Q: What does r²SCAN give for LaCu$_{6}$Ge$_{2}$ (P4/mmm)?
A: The average La Bader charge is 1.52 e, the average Cu Bader charge is -0.06 e and the average Ge Bader charge is -0.57 e.

Q: What does r²SCAN give for La$_{2}$Pt$_{3}$AuSi$_{4}$ (P$\bar{4}$m2)?
A: The average La Bader charge is 1.62 e, the average Pt Bader charge is -1.65 e, the average Au Bader charge is -0.92 e and the average Si Bader charge is 0.66 e.

Task: estimate the r²SCAN result for Mn24Al5 (I-43m).
Answer: average Mn Bader charge -0.17 e and average Al Bader charge 0.82 e

Task: estimate the r²SCAN+rVV10 result for Ag$_{2}$CuSiTe$_{4}$ (I$\bar{4}$).
Answer: average Ag Bader charge 0.13 e, average Cu Bader charge 0.22 e, average Si Bader charge 0.81 e and average Te Bader charge -0.32 e

Q: What does r²SCAN give for La$_{3}$PdSi$_{3}$ (C2/m)?
A: The average La Bader charge is 1.37 e, the average Pd Bader charge is -1.04 e and the average Si Bader charge is -1.03 e.

Q: What does r²SCAN give for Sc4Ir2PdGa (R-3m)?
A: The average Sc Bader charge is 1.60 e, the average Ir Bader charge is -2.16 e, the average Pd Bader charge is -1.24 e and the average Ga Bader charge is -0.82 e.

Q: What does r²SCAN give for Ba$_{2}$NdAlO$_{5}$ (P2$_{1}$)?
A: The average Ba Bader charge is 1.55 e, the average Nd Bader charge is 2.16 e, the average Al Bader charge is 2.54 e and the average O Bader charge is -1.56 e.

Q: What does r²SCAN+rVV10 give for Ba$_{3}$AlSb$_{3}$ (Cmce)?
A: The average Ba Bader charge is 1.32 e, the average Al Bader charge is 1.54 e and the average Sb Bader charge is -1.83 e.

Task: estimate the r²SCAN+rVV10 result for Rb$_{8}$Sb$_{2}$Po (Immm).
Answer: average Rb Bader charge 0.69 e, average Sb Bader charge -2.01 e and average Po Bader charge -1.51 e

Task: estimate the r²SCAN+rVV10 result for (C$_{3}$H$_{5}$ON$_{2}$)(NO$_{3}$) (Cc).
Answer: average C Bader charge 0.64 e, average H Bader charge 0.36 e, average O Bader charge -0.61 e and average N Bader charge -0.42 e

Task: estimate the r²SCAN result for OsGa2 (Fddd).
Answer: average Os Bader charge -0.89 e and average Ga Bader charge 0.45 e

Task: estimate the r²SCAN result for Pd6Ga2B (Fm-3m).
Answer: average Pd Bader charge -0.27 e, average Ga Bader charge 0.62 e and average B Bader charge 0.40 e

Task: estimate the r²SCAN result for AgRh(SO$_{4}$)$_{2}$ (C2/m).
Answer: average Ag Bader charge 0.83 e, average Rh Bader charge 1.56 e, average S Bader charge 4.04 e and average O Bader charge -1.31 e

Task: estimate the r²SCAN+rVV10 result for KYHgSe$_{3}$ (Cmcm).
Answer: average K Bader charge 0.83 e, average Y Bader charge 1.98 e, average Hg Bader charge 0.20 e and average Se Bader charge -1.00 e

Task: estimate the r²SCAN+rVV10 result for Tl$_{3}$YBi$_{2}$Te$_{6}$ (C2/m).
Answer: average Tl Bader charge 0.47 e, average Y Bader charge 1.85 e, average Bi Bader charge 0.85 e and average Te Bader charge -0.82 e

Q: What does r²SCAN+rVV10 give for Re$_{2}$O$_{4}$Cl$_{5}$ (P1)?
A: The average Re Bader charge is 2.57 e, the average O Bader charge is -0.77 e and the average Cl Bader charge is -0.41 e.